Simulation summary

r2SCAN+rVV10 predicts that C7H7NO6Sr (P-1, #2) has a ΔE_hull of 145 meV per atom, an energy of cohesion of 5.18 eV/atom and a density ρ of 2.17 g/cc.